Within r2SCAN+rVV10, Sn3GeTe4 (R3m) (T/K = 300) is found to have a κL of 2.0 W/m·K, an isotope-pure lattice thermal conductivity (LTC) of 2.0 W/m·K, a lattice contribution to the thermal conductivity with 100 nm grains of 1.8 W/m·K, a lattice thermal diffusivity of 1.5 mm²/s, a volumetric heat capacity at constant volume of 1.31 MJ/(m³ K) and an anharmonic linewidth/frequency (heat-capacity-weighted, %) of 3.0. Sr3Si2As4 (C2/c) (T/K = 600) was studied in r2SCAN+rVV10, where its lattice thermal conductivity κL in the a direction equals 1.9 W/m·K, its lattice thermal conductivity along the b axis equals 1.6 W/m·K and its phonon thermal conductivity parallel to c equals 1.8 W/m·K. TiGeTe6 (C2/m) (T/K = 600) was studied in r2SCAN+rVV10, where its κL equals 0.85 W/m·K, its isotope-pure lattice thermal conductivity (LTC) equals 0.86 W/m·K, its lattice contribution to the thermal conductivity with 100 nm grains equals 0.72 W/m·K, its lattice thermal diffusivity equals 0.62 mm²/s, its volumetric heat capacity at constant volume equals 1.38 MJ/(m³ K) and its anharmonic linewidth/frequency (heat-capacity-weighted, %) equals 4.8. BaVAs2O8 (P21/c) (T/K = 300) was studied in r2SCAN+U, where its κL equals 1.1 W/m·K, its isotope-pure lattice thermal conductivity (LTC) equals 1.1 W/m·K, its lattice contribution to the thermal conductivity with 100 nm grains equals 0.99 W/m·K, its lattice thermal diffusivity equals 0.51 mm²/s, its volumetric heat capacity at constant volume equals 2.13 MJ/(m³ K) and its anharmonic linewidth/frequency (heat-capacity-weighted, %) equals 3.0.